Compound  Symmetry  Theory  Remark  Enthalpy of formation [eV atom⁻¹]
Lu3ScTi2Co6  Cm, monoclinic  MACE-MPA-0 (machine-learned potential)  -  -0.3
Mo3AsP2  R32, rhombohedral  PBEsol  -  -0.6
Ag4Zn2Ge  Cmmm  OFR2  doubtful: it includes the strain energy of another functional's geometry  0.1
Sr3Al2SnGe  Imm2  SevenNet-l3i5 (machine-learned potential)  -  -0.5
ZrTi2TaGe2  P4mm, tetragonal  PBEsol  -  -0.6
Ti3Rh2CoAl3  P-62m, hexagonal  r2SCAN+rVV10  -  -0.7
Zr4SiGe3Te2Se2  Fmm2, orthorhombic  SCAN  doubtful: it includes the strain energy of another functional's geometry  -1.0
VCr2  I4/mmm, tetragonal  HSE06  doubtful: it includes the strain energy of another functional's geometry  0.6
SiGe  Iba2, orthorhombic  TPSS  doubtful: it includes the strain energy of another functional's geometry  0.2
Ti3Pt2PdGa2Al  Amm2, orthorhombic  r2SCAN+rVV10+SOC  doubtful: it includes the strain energy of another functional's geometry  -0.8
Fe3RuPt4  I4/mmm, tetragonal  MACE-MPA-0 (machine-learned potential)  not the ground state  -0.1
CaMnS2O8  C2/m, monoclinic  LDA  doubtful: it includes the strain energy of another functional's geometry  -2.1